Relaxed structures from a DFT study of SiH2(NEt2)2 adsorbed on fluorinated rutile TiO2(110), with 5.2 terminal F and 5.2 bridging F per nm²

They can include metastable forms and reference structures, such as a clean host or a free molecule. Learned potentials proposed many of the starting structures, and made any amorphous part.

A slab (C8F16H38N2O96SiTi48), relaxed in r2SCAN+rVV10 with the first 72 atoms held:
209
Lattice="13.4659 0 0 -6.2412 11.3637 0 0 0 35" pbc="T T F"
H 0.753 0.41 5
H 3.339 1.83 5
H 5.926 3.251 5
H 8.512 4.671 5
H -2.368 6.092 5
H 0.219 7.512 5
H 2.805 8.933 5
H 5.391 10.353 5
H 6.344 0.696 5.433
O 2.668 1.247 5.391
H 8.93 2.116 5.433
O 5.254 2.667 5.391
H 11.517 3.537 5.433
O 7.84 4.088 5.391
H 0.637 4.957 5.433
O 10.427 5.508 5.391
H 3.223 6.378 5.433
O -0.453 6.929 5.391
H 5.81 7.798 5.433
O 2.134 8.349 5.391
H 8.396 9.219 5.433
O 4.72 9.77 5.391
H -2.483 10.639 5.433
O 7.306 11.19 5.391
O 6.733 0 6.001
O 9.319 1.421 6.001
O -1.56 2.841 6.001
O 1.026 4.261 6.001
O 3.612 5.682 6.001
O 6.199 7.102 6.001
O -4.681 8.523 6.001
O -2.095 9.943 6.001
Ti 0 0 7.27
O 11.562 0.402 7.27
Ti 8.026 0.71 7.27
O 4.49 1.019 7.27
Ti 2.586 1.42 7.27
O 0.682 1.822 7.27
Ti 10.612 2.131 7.27
O 7.077 2.439 7.27
Ti 5.173 2.841 7.27
O 3.269 3.243 7.27
Ti -0.267 3.551 7.27
O 9.663 3.86 7.27
Ti 7.759 4.261 7.27
O 5.855 4.663 7.27
Ti 2.319 4.972 7.27
O -1.217 5.28 7.27
Ti -3.121 5.682 7.27
O 8.441 6.084 7.27
Ti 4.905 6.392 7.27
O 1.37 6.7 7.27
Ti -0.534 7.102 7.27
O -2.438 7.504 7.27
Ti 7.492 7.813 7.27
O 3.956 8.121 7.27
Ti 2.052 8.523 7.27
O 0.148 8.925 7.27
Ti -3.388 9.233 7.27
O 6.542 9.541 7.27
Ti 4.638 9.943 7.27
O 2.735 10.345 7.27
Ti -0.801 10.654 7.27
O -4.337 10.962 7.27
O 6.733 0 8.538
O 9.319 1.421 8.538
O -1.56 2.841 8.538
O 1.026 4.261 8.538
O 3.612 5.682 8.538
O 6.199 7.102 8.538
O -4.681 8.523 8.538
O -2.095 9.943 8.538
O 2.608 1.409 9.29
O 5.195 2.829 9.29
O 7.781 4.25 9.29
O -3.098 5.67 9.29
O -0.513 7.09 9.29
O 2.073 8.511 9.291
O 4.659 9.931 9.291
O -6.22 11.352 9.29
O 4.849 0.375 10.548
O 11.226 1.022 10.534
Ti 9.323 1.404 10.484
O 7.436 1.796 10.547
O 0.347 2.442 10.535
Ti 11.909 2.824 10.482
O 10.022 3.216 10.548
O 2.934 3.863 10.534
Ti 1.03 4.244 10.48
O -0.858 4.636 10.548
O 5.52 5.284 10.534
Ti 3.617 5.665 10.481
O 1.729 6.057 10.547
O 8.106 6.704 10.535
Ti 6.203 7.086 10.483
O 4.315 7.477 10.548
O -2.774 8.123 10.534
Ti 8.788 8.506 10.483
O 6.901 8.898 10.547
O -0.187 9.544 10.534
Ti -2.091 9.926 10.48
O -3.979 10.318 10.548
O 2.399 10.965 10.534
Ti 0.496 11.348 10.481
Ti 1.257 0.67 10.576
Ti 3.842 2.09 10.573
Ti 6.428 3.51 10.575
Ti 9.011 4.929 10.576
Ti -1.865 6.351 10.568
Ti 0.728 7.775 10.569
Ti 3.315 9.196 10.576
Ti 5.898 10.615 10.575
O 2.6 1.415 11.832
O 5.186 2.836 11.832
O 7.772 4.255 11.832
O -3.107 5.677 11.832
O -0.52 7.097 11.833
O 2.064 8.517 11.834
O 4.651 9.937 11.832
O -6.229 11.357 11.832
O 9.336 1.405 12.525
O -1.547 2.823 12.524
O 1.041 4.247 12.519
O 3.63 5.668 12.521
O 6.215 7.09 12.525
O -4.668 8.508 12.524
O -2.08 9.927 12.52
O 0.51 11.351 12.52
Ti 8.008 0.762 13.706
Ti 10.59 2.182 13.713
Ti -0.291 3.6 13.698
Ti 2.301 5.02 13.693
Ti 4.887 6.446 13.705
Ti 7.471 7.863 13.712
Ti -3.413 9.285 13.701
Ti -0.823 10.709 13.691
O 11.561 0.418 13.816
O 4.522 0.979 13.778
O 0.682 1.839 13.81
O 7.107 2.398 13.785
O 3.268 3.261 13.811
O 9.693 3.818 13.782
O 5.854 4.68 13.813
O -1.185 5.239 13.781
O 8.44 6.101 13.811
O 1.4 6.658 13.783
O -2.438 7.522 13.813
O 3.986 8.081 13.782
O 0.147 8.941 13.812
O 6.573 9.501 13.786
O 2.732 10.36 13.813
O -4.306 10.923 13.781
Ti -0.016 0.04 13.902
Ti 2.57 1.461 13.899
Ti 5.159 2.882 13.898
Ti 7.744 4.301 13.904
Ti -3.136 5.723 13.887
Ti -0.548 7.142 13.876
Ti 2.037 8.562 13.892
Ti 4.624 9.983 13.904
F 9.329 1.412 15.029
F -1.546 2.836 15.027
F 1.043 4.244 15.021
F 3.621 5.681 15.023
F 6.209 7.094 15.028
F -4.665 8.517 15.028
F -2.085 9.948 15.02
F 0.504 11.35 15.023
F 2.627 1.373 15.664
F 5.203 2.789 15.664
F 7.795 4.214 15.664
F -3.089 5.629 15.655
F -0.496 7.054 15.655
F 2.083 8.469 15.664
F 4.668 9.891 15.665
F -6.199 11.318 15.663
H 1.315 5.878 16.822
H -0.548 9.298 16.806
H -0.259 4.171 17.148
H 3.429 4.565 17.212
H -2.871 9.123 17.201
H 5.866 0.385 17.313
H -2.434 7.413 17.262
H -1.45 5.415 17.523
H 0.896 9.69 17.716
H 2.024 3.715 17.833
C 1.833 5.891 17.788
H 2.502 6.754 17.763
C -2.826 8.246 17.846
C -0.194 9.653 17.781
C -0.889 4.579 17.938
C 2.639 4.606 17.961
H -1.84 11.071 18.007
H -3.845 8.006 18.149
C -0.751 11.048 18.058
H -1.593 3.801 18.237
N -0.55 8.689 18.813
H 3.102 4.572 18.949
N 0.87 6.105 18.863
H 5.8 0.032 19.045
C -0.056 5.015 19.138
C -1.972 8.508 19.081
H 0.515 4.156 19.513
H 1.916 8.378 19.492
Si 0.623 7.666 19.567
H -2.351 9.402 19.596
H -2.076 7.682 19.789
H -0.71 5.33 19.955
H 0.112 7.406 20.933

A slab (C8F16H38N2O96SiTi48), relaxed in r2SCAN+rVV10 with the first 72 atoms held:
209
Lattice="13.4659 0 0 -6.2412 11.3637 0 0 0 35" pbc="T T F"
H 0.753 0.41 5
H 3.339 1.83 5
H 5.926 3.251 5
H 8.512 4.671 5
H -2.368 6.092 5
H 0.219 7.512 5
H 2.805 8.933 5
H 5.391 10.353 5
H 6.344 0.696 5.433
O 2.668 1.247 5.391
H 8.93 2.116 5.433
O 5.254 2.667 5.391
H 11.517 3.537 5.433
O 7.84 4.088 5.391
H 0.637 4.957 5.433
O 10.427 5.508 5.391
H 3.223 6.378 5.433
O -0.453 6.929 5.391
H 5.81 7.798 5.433
O 2.134 8.349 5.391
H 8.396 9.219 5.433
O 4.72 9.77 5.391
H -2.483 10.639 5.433
O 7.306 11.19 5.391
O 6.733 0 6.001
O 9.319 1.421 6.001
O -1.56 2.841 6.001
O 1.026 4.261 6.001
O 3.612 5.682 6.001
O 6.199 7.102 6.001
O -4.681 8.523 6.001
O -2.095 9.943 6.001
Ti 0 0 7.27
O 11.562 0.402 7.27
Ti 8.026 0.71 7.27
O 4.49 1.019 7.27
Ti 2.586 1.42 7.27
O 0.682 1.822 7.27
Ti 10.612 2.131 7.27
O 7.077 2.439 7.27
Ti 5.173 2.841 7.27
O 3.269 3.243 7.27
Ti -0.267 3.551 7.27
O 9.663 3.86 7.27
Ti 7.759 4.261 7.27
O 5.855 4.663 7.27
Ti 2.319 4.972 7.27
O -1.217 5.28 7.27
Ti -3.121 5.682 7.27
O 8.441 6.084 7.27
Ti 4.905 6.392 7.27
O 1.37 6.7 7.27
Ti -0.534 7.102 7.27
O -2.438 7.504 7.27
Ti 7.492 7.813 7.27
O 3.956 8.121 7.27
Ti 2.052 8.523 7.27
O 0.148 8.925 7.27
Ti -3.388 9.233 7.27
O 6.542 9.541 7.27
Ti 4.638 9.943 7.27
O 2.735 10.345 7.27
Ti -0.801 10.654 7.27
O -4.337 10.962 7.27
O 6.733 0 8.538
O 9.319 1.421 8.538
O -1.56 2.841 8.538
O 1.026 4.261 8.538
O 3.612 5.682 8.538
O 6.199 7.102 8.538
O -4.681 8.523 8.538
O -2.095 9.943 8.538
O 2.608 1.41 9.29
O 5.193 2.828 9.291
O 7.781 4.25 9.289
O -3.1 5.67 9.29
O -0.512 7.09 9.289
O 2.072 8.511 9.29
O 4.66 9.931 9.289
O -6.221 11.351 9.291
O 4.849 0.374 10.549
O 11.226 1.02 10.533
Ti 9.322 1.404 10.485
O 7.435 1.794 10.548
O 0.347 2.441 10.534
Ti 11.908 2.824 10.482
O 10.021 3.214 10.547
O 2.934 3.862 10.534
Ti 1.028 4.245 10.479
O -0.859 4.635 10.547
O 5.52 5.282 10.533
Ti 3.616 5.666 10.479
O 1.729 6.056 10.546
O 8.107 6.703 10.535
Ti 6.203 7.087 10.482
O 4.316 7.477 10.546
O -2.773 8.124 10.535
Ti 8.79 8.507 10.483
O 6.901 8.897 10.548
O -0.187 9.544 10.536
Ti -2.091 9.928 10.485
O -3.978 10.318 10.548
O 2.398 10.963 10.535
Ti 0.495 11.348 10.485
Ti 1.258 0.671 10.584
Ti 3.845 2.092 10.566
Ti 6.431 3.512 10.579
Ti 9.018 4.932 10.569
Ti -1.864 6.351 10.577
Ti 0.726 7.773 10.567
Ti 3.309 9.192 10.579
Ti 5.9 10.615 10.563
O 2.601 1.411 11.833
O 5.188 2.833 11.834
O 7.774 4.251 11.83
O -3.104 5.672 11.831
O -0.52 7.094 11.832
O 2.07 8.508 11.832
O 4.651 9.934 11.831
O -6.226 11.352 11.832
O 9.335 1.398 12.525
O -1.548 2.819 12.52
O 1.041 4.243 12.515
O 3.633 5.665 12.519
O 6.218 7.08 12.522
O -4.662 8.507 12.524
O -2.078 9.925 12.527
O 0.507 11.346 12.525
Ti 8.073 0.629 13.71
Ti 10.658 2.049 13.711
Ti -0.223 3.466 13.695
Ti 2.37 4.893 13.687
Ti 4.957 6.314 13.704
Ti 7.546 7.734 13.699
Ti -3.334 9.152 13.714
Ti -0.75 10.572 13.709
O 11.563 0.415 13.787
O 4.521 0.976 13.813
O 0.68 1.832 13.781
O 7.104 2.392 13.804
O 3.271 3.259 13.782
O 9.699 3.815 13.798
O 5.86 4.679 13.794
O -1.181 5.236 13.807
O 8.442 6.096 13.791
O 1.4 6.652 13.809
O -2.441 7.516 13.784
O 3.989 8.075 13.8
O 0.157 8.94 13.786
O 6.574 9.498 13.803
O 2.729 10.353 13.79
O -4.304 10.92 13.813
Ti 2.628 1.352 13.892
Ti 5.215 2.772 13.897
Ti 7.802 4.191 13.889
Ti -3.078 5.61 13.899
Ti -0.492 7.033 13.882
Ti 2.096 8.455 13.902
Ti 4.683 9.874 13.878
Ti -6.199 11.296 13.904
F 9.335 1.402 15.028
F -1.54 2.825 15.024
F 1.046 4.229 15.01
F 3.63 5.664 15.028
F 6.21 7.096 15.024
F -4.668 8.503 15.028
F -2.075 9.923 15.029
F 0.507 11.345 15.028
F 4.629 9.95 15.649
F -0.006 0.014 15.667
F 2.574 1.463 15.66
F 5.164 2.875 15.667
F 7.785 4.249 15.655
F -3.113 5.693 15.665
F -0.545 7.142 15.651
F 2.069 8.506 15.672
H 1.456 5.918 16.746
H 2.585 3.814 16.903
H 4.848 7.647 17.153
H -0.843 5.243 17.283
H 0.196 3.818 17.378
H 6.055 5.108 17.406
H 6.934 6.638 17.364
C -0.021 4.784 17.834
C 1.193 5.71 17.791
C 2.931 3.938 17.931
H 4.019 4.047 17.875
C 6.678 5.785 17.992
H 5.272 9.965 17.961
H 3.529 8.263 18.126
H 7.605 5.262 18.228
H 0.94 6.671 18.242
C 4.575 7.945 18.173
H 3.067 1.824 18.282
N 2.352 5.165 18.482
H 6.514 8.865 18.544
C 5.454 9.112 18.612
C 2.593 2.691 18.744
H 1.518 2.52 18.774
H -0.336 4.615 18.866
N 4.663 6.802 19.077
C 5.982 6.218 19.276
H 5.23 9.395 19.642
Si 3.224 6.063 19.675
H 2.954 2.784 19.77
H 6.616 6.944 19.802
H 5.868 5.364 19.947
H 2.295 7.117 20.138
H 3.677 5.131 20.732

A slab (C8F16H38N2O96SiTi48), relaxed in r2SCAN+rVV10 with the first 72 atoms held:
209
Lattice="13.4659 0 0 -6.2412 11.3637 0 0 0 35" pbc="T T F"
H 0.753 0.41 5
H 3.339 1.83 5
H 5.926 3.251 5
H 8.512 4.671 5
H -2.368 6.092 5
H 0.219 7.512 5
H 2.805 8.933 5
H 5.391 10.353 5
H 6.344 0.696 5.433
O 2.668 1.247 5.391
H 8.93 2.116 5.433
O 5.254 2.667 5.391
H 11.517 3.537 5.433
O 7.84 4.088 5.391
H 0.637 4.957 5.433
O 10.427 5.508 5.391
H 3.223 6.378 5.433
O -0.453 6.929 5.391
H 5.81 7.798 5.433
O 2.134 8.349 5.391
H 8.396 9.219 5.433
O 4.72 9.77 5.391
H -2.483 10.639 5.433
O 7.306 11.19 5.391
O 6.733 0 6.001
O 9.319 1.421 6.001
O -1.56 2.841 6.001
O 1.026 4.261 6.001
O 3.612 5.682 6.001
O 6.199 7.102 6.001
O -4.681 8.523 6.001
O -2.095 9.943 6.001
Ti 0 0 7.27
O 11.562 0.402 7.27
Ti 8.026 0.71 7.27
O 4.49 1.019 7.27
Ti 2.586 1.42 7.27
O 0.682 1.822 7.27
Ti 10.612 2.131 7.27
O 7.077 2.439 7.27
Ti 5.173 2.841 7.27
O 3.269 3.243 7.27
Ti -0.267 3.551 7.27
O 9.663 3.86 7.27
Ti 7.759 4.261 7.27
O 5.855 4.663 7.27
Ti 2.319 4.972 7.27
O -1.217 5.28 7.27
Ti -3.121 5.682 7.27
O 8.441 6.084 7.27
Ti 4.905 6.392 7.27
O 1.37 6.7 7.27
Ti -0.534 7.102 7.27
O -2.438 7.504 7.27
Ti 7.492 7.813 7.27
O 3.956 8.121 7.27
Ti 2.052 8.523 7.27
O 0.148 8.925 7.27
Ti -3.388 9.233 7.27
O 6.542 9.541 7.27
Ti 4.638 9.943 7.27
O 2.735 10.345 7.27
Ti -0.801 10.654 7.27
O -4.337 10.962 7.27
O 6.733 0 8.538
O 9.319 1.421 8.538
O -1.56 2.841 8.538
O 1.026 4.261 8.538
O 3.612 5.682 8.538
O 6.199 7.102 8.538
O -4.681 8.523 8.538
O -2.095 9.943 8.538
O 2.608 1.409 9.288
O 5.193 2.83 9.289
O 7.78 4.25 9.291
O -3.101 5.67 9.291
O -0.513 7.092 9.29
O 2.073 8.511 9.29
O 4.66 9.932 9.29
O -6.22 11.353 9.289
O 4.849 0.374 10.546
O 11.228 1.022 10.535
Ti 9.324 1.404 10.482
O 7.436 1.796 10.544
O 0.347 2.442 10.534
Ti 11.91 2.827 10.483
O 10.021 3.216 10.546
O 2.935 3.863 10.536
Ti 1.03 4.246 10.485
O -0.857 4.637 10.546
O 5.52 5.282 10.535
Ti 3.615 5.668 10.485
O 1.728 6.057 10.547
O 8.107 6.704 10.536
Ti 6.203 7.086 10.484
O 4.316 7.478 10.547
O -2.775 8.123 10.535
Ti 8.788 8.508 10.484
O 6.901 8.897 10.547
O -0.187 9.545 10.535
Ti -2.091 9.927 10.481
O -3.978 10.318 10.546
O 2.399 10.965 10.533
Ti 0.496 11.35 10.481
Ti 1.257 0.67 10.572
Ti 3.849 2.093 10.565
Ti 6.438 3.516 10.571
Ti 9.027 4.937 10.571
Ti -1.857 6.356 10.579
Ti 0.727 7.776 10.57
Ti 3.313 9.195 10.576
Ti 5.897 10.614 10.575
O 2.601 1.413 11.829
O 5.192 2.827 11.829
O 7.773 4.253 11.833
O -3.105 5.67 11.832
O -0.52 7.093 11.831
O 2.069 8.512 11.831
O 4.653 9.934 11.832
O -6.223 11.351 11.831
O 9.337 1.403 12.519
O -1.543 2.829 12.521
O 1.041 4.246 12.524
O 3.63 5.67 12.524
O 6.216 7.084 12.527
O -4.667 8.506 12.525
O -2.081 9.922 12.52
O 0.511 11.348 12.519
Ti 8.081 0.628 13.702
Ti 10.667 2.053 13.698
Ti -0.214 3.47 13.71
Ti 2.373 4.888 13.706
Ti 4.954 6.314 13.708
Ti 7.541 7.731 13.712
Ti -3.34 9.149 13.706
Ti -0.751 10.573 13.69
O 11.567 0.417 13.783
O 4.52 0.97 13.798
O 0.679 1.835 13.777
O 7.112 2.397 13.807
O 3.276 3.261 13.77
O 9.693 3.816 13.808
O 5.853 4.673 13.788
O -1.185 5.238 13.811
O 8.443 6.099 13.787
O 1.4 6.659 13.809
O -2.44 7.516 13.787
O 3.99 8.079 13.81
O 0.151 8.94 13.783
O 6.573 9.498 13.812
O 2.734 10.359 13.783
O -4.301 10.921 13.812
Ti 2.631 1.351 13.874
Ti 5.219 2.772 13.879
Ti 7.802 4.195 13.885
Ti -3.076 5.613 13.904
Ti -0.489 7.033 13.897
Ti 2.095 8.453 13.896
Ti 4.683 9.875 13.901
Ti -6.199 11.297 13.899
F 9.343 1.397 15.016
F -1.545 2.822 15.024
F 1.048 4.24 15.026
F 3.629 5.663 15.027
F 6.217 7.08 15.03
F -4.662 8.507 15.03
F -2.069 9.921 15.022
F 0.505 11.348 15.024
F 2.576 1.482 15.641
F 0.01 0.019 15.664
F 5.161 2.826 15.653
F 7.751 4.287 15.659
F -3.126 5.696 15.667
F -0.542 7.132 15.661
F 2.053 8.546 15.66
F 4.627 9.977 15.663
H 4.699 0.139 16.97
H -3.962 10.854 17.04
H -0.452 9.468 17.061
H 7.76 1.001 17.279
H 8.542 2.583 17.261
H 6.369 3.324 17.533
H -2.938 9.54 17.624
H 9.45 1.162 17.785
C 8.47 1.642 17.806
H 0.987 10.224 17.761
C -3.28 10.554 17.835
C 4.122 0.178 17.903
H 3.735 1.198 17.972
C 0.162 9.538 17.959
H 0.579 8.547 18.137
H 6.804 5.597 18.388
C 6.3 3.526 18.607
H 8.209 4.576 18.637
H 5.252 3.755 18.815
H -3.831 10.547 18.777
C 7.173 4.731 18.938
N -1.244 11.31 19.048
C 8.022 1.859 19.245
C -0.654 9.984 19.168
H -1.458 9.257 19.342
N 6.649 2.334 19.371
H 8.694 2.577 19.732
H 8.107 0.926 19.81
Si 5.458 1.278 20.047
H 7.145 4.954 20.006
H -0.03 9.978 20.065
H 4.261 2.116 20.273
H 6.045 0.675 21.265

A slab (C8F16H38N2O96SiTi48), relaxed in r2SCAN+rVV10 with the first 72 atoms held:
209
Lattice="13.4659 0 0 -6.2412 11.3637 0 0 0 35" pbc="T T F"
H 0.753 0.41 5
H 3.339 1.83 5
H 5.926 3.251 5
H 8.512 4.671 5
H -2.368 6.092 5
H 0.219 7.512 5
H 2.805 8.933 5
H 5.391 10.353 5
H 6.344 0.696 5.433
O 2.668 1.247 5.391
H 8.93 2.116 5.433
O 5.254 2.667 5.391
H 11.517 3.537 5.433
O 7.84 4.088 5.391
H 0.637 4.957 5.433
O 10.427 5.508 5.391
H 3.223 6.378 5.433
O -0.453 6.929 5.391
H 5.81 7.798 5.433
O 2.134 8.349 5.391
H 8.396 9.219 5.433
O 4.72 9.77 5.391
H -2.483 10.639 5.433
O 7.306 11.19 5.391
O 6.733 0 6.001
O 9.319 1.421 6.001
O -1.56 2.841 6.001
O 1.026 4.261 6.001
O 3.612 5.682 6.001
O 6.199 7.102 6.001
O -4.681 8.523 6.001
O -2.095 9.943 6.001
Ti 0 0 7.27
O 11.562 0.402 7.27
Ti 8.026 0.71 7.27
O 4.49 1.019 7.27
Ti 2.586 1.42 7.27
O 0.682 1.822 7.27
Ti 10.612 2.131 7.27
O 7.077 2.439 7.27
Ti 5.173 2.841 7.27
O 3.269 3.243 7.27
Ti -0.267 3.551 7.27
O 9.663 3.86 7.27
Ti 7.759 4.261 7.27
O 5.855 4.663 7.27
Ti 2.319 4.972 7.27
O -1.217 5.28 7.27
Ti -3.121 5.682 7.27
O 8.441 6.084 7.27
Ti 4.905 6.392 7.27
O 1.37 6.7 7.27
Ti -0.534 7.102 7.27
O -2.438 7.504 7.27
Ti 7.492 7.813 7.27
O 3.956 8.121 7.27
Ti 2.052 8.523 7.27
O 0.148 8.925 7.27
Ti -3.388 9.233 7.27
O 6.542 9.541 7.27
Ti 4.638 9.943 7.27
O 2.735 10.345 7.27
Ti -0.801 10.654 7.27
O -4.337 10.962 7.27
O 6.733 0 8.538
O 9.319 1.421 8.538
O -1.56 2.841 8.538
O 1.026 4.261 8.538
O 3.612 5.682 8.538
O 6.199 7.102 8.538
O -4.681 8.523 8.538
O -2.095 9.943 8.538
O 2.606 1.409 9.291
O 5.206 2.836 9.29
O 7.775 4.249 9.314
O -3.101 5.671 9.308
O -0.518 7.09 9.309
O 2.073 8.512 9.307
O 4.655 9.931 9.318
O 7.231 11.346 9.292
O 4.845 0.385 10.54
Ti 1.246 0.666 10.46
O 11.233 1.019 10.546
Ti 9.336 1.409 10.476
Ti 3.966 2.154 10.458
O 0.355 2.436 10.533
Ti -1.549 2.834 10.475
O 2.942 3.855 10.531
Ti 1.044 4.248 10.475
O 5.524 5.278 10.548
Ti 3.629 5.669 10.477
O 8.111 6.705 10.544
Ti 6.214 7.09 10.477
O -2.773 8.125 10.543
Ti -4.67 8.515 10.475
Ti 3.347 9.211 10.538
O -0.184 9.546 10.543
Ti -2.083 9.936 10.471
O -3.98 10.33 10.541
O 2.401 10.965 10.543
Ti 0.509 11.354 10.472
O 7.437 1.803 10.558
O 10.024 3.221 10.553
Ti 6.576 3.589 10.607
O -0.855 4.639 10.556
Ti 9.131 4.996 10.594
O 1.73 6.06 10.554
Ti -1.773 6.404 10.565
O 4.316 7.48 10.555
Ti 0.785 7.806 10.623
O 6.899 8.903 10.557
Ti 5.899 10.617 10.663
O 2.601 1.417 11.803
O 5.169 2.818 11.849
O -0.519 7.097 11.848
O 2.065 8.515 11.848
O -6.21 11.358 11.841
O 7.776 4.259 11.862
O -3.107 5.675 11.852
O 4.65 9.938 11.864
O 9.344 1.407 12.531
O -1.546 2.825 12.528
O 1.048 4.248 12.524
O 3.627 5.667 12.531
O 6.214 7.09 12.533
O -4.669 8.517 12.531
O -2.086 9.933 12.52
O 0.499 11.362 12.523
Ti 2.595 1.415 13.568
Ti 8.031 0.732 13.708
Ti 10.633 2.116 13.724
Ti -0.248 3.534 13.701
Ti 2.316 4.999 13.716
Ti 4.903 6.414 13.718
Ti 7.51 7.786 13.724
Ti -3.366 9.194 13.708
Ti -0.793 10.652 13.688
O 11.58 0.422 13.845
O 4.475 0.971 13.838
O 0.698 1.842 13.811
O 7.104 2.401 13.808
Ti 5.16 2.863 13.804
O 3.255 3.239 13.832
O 9.689 3.818 13.832
O 5.846 4.668 13.834
O -1.181 5.244 13.816
O 8.436 6.098 13.837
O 1.398 6.662 13.819
O -2.439 7.526 13.82
O 3.987 8.088 13.831
O 0.14 8.947 13.813
O 6.577 9.512 13.831
O 2.737 10.368 13.83
O -4.279 10.953 13.834
Ti -3.095 5.646 13.92
Ti -0.521 7.093 13.931
Ti 2.055 8.556 13.916
Ti -6.208 11.334 13.89
Ti 7.766 4.255 13.953
Ti 4.654 9.945 13.954
F 0.485 11.36 15.046
F 9.326 1.409 15.053
F -1.531 2.833 15.053
F 1.043 4.244 15.056
F 3.626 5.658 15.055
F 6.21 7.091 15.053
F -4.663 8.532 15.053
F -2.074 9.943 15.059
F 0.113 0.002 15.699
F 5.193 2.756 15.673
F 7.761 4.221 15.724
F -3.095 5.676 15.692
F -0.521 7.102 15.702
F 2.05 8.517 15.69
F 4.665 9.941 15.725
F 2.471 1.505 15.844
H 4.584 1.854 16.885
H 0.818 2.894 17.067
H -3.534 10.647 17.136
H 6.849 1.37 17.225
H -1.187 10.888 17.179
Si 2.519 0.73 17.25
H -0.557 1.894 17.43
H 4.402 4.122 17.519
N 4.211 1.364 17.731
H 2.722 3.671 17.813
C 0.353 2.315 17.866
H 6.686 10.524 17.925
C 5.181 0.235 17.997
H 1.033 11.2 17.972
C 6.621 0.705 18.059
N 1.265 1.216 18.23
C 3.71 3.74 18.27
H -0.603 4.052 18.677
C 4.184 2.408 18.815
H 12.098 0.371 18.899
C 6.661 10.998 18.906
H -1.376 11.103 18.919
H 6.862 1.214 18.992
C 0.017 3.227 19.031
H 3.646 4.463 19.083
C 0.778 0.268 19.245
H 5.197 2.498 19.202
H -4.709 10.844 19.356
H 0.919 3.646 19.482
H 3.535 2.037 19.61
H 6.413 10.246 19.656
H -0.542 2.702 19.808
H 0.731 0.775 20.215
